C [Fd-3m], Cd on C's site, charge +1, spin 3/2, about Td symmetry, nucleus: C with 4 C at 1.49 to 1.56 Å, 1.49 Å from the atom with the most spin, mean of 12 alike / PBEsol on HSE06 geometries / ¹³C Fermi contact term a: -3.82 MHz / anisotropic ¹³C HFC A_aniso (A∥ = A_iso + 2A_aniso): 0.86 MHz / atomic spin population (Voronoi partitioning): 0.018 electrons
alpha-quartz silica [P3221], C_{O}-Zr_{Si} pair, charge +1, spin 1/2, about C1 symmetry, nucleus: C with 1 O at 1.35 Å, 1 Si at 1.82 Å and 1 Zr at 2.13 Å, part of the defect and with the most spin / PBEsol on HSE06 geometries (remark: a lower, rearranged state exists) / ¹³C Fermi contact term a: 46.9 MHz / anisotropic ¹³C HFC A_aniso (A∥ = A_iso + 2A_aniso): 48.8 MHz / atomic spin population (Voronoi partitioning): 0.571 electrons
4H-silicon carbide, C_{Si}-Cl_{C} pair, 4H polytype, charge 0, spin 1/2, on the hexagonal site of C and the quasi-cubic site of Si, about Cs symmetry, nucleus: C with 4 Si at 1.83 to 1.89 Å, 1.83 Å from the atom with the most spin / HSE06 hybrid DFT / ¹³C Fermi contact term a: 26.8 MHz / anisotropic ¹³C HFC A_aniso (A∥ = A_iso + 2A_aniso): 1.98 MHz / atomic spin population (Voronoi partitioning): 0.030 electrons / l = 0 projected spin population in the atom's PAW sphere: 0.004 electrons / net p-electron spin within the atom's projector augmented-wave sphere: 0.004 electrons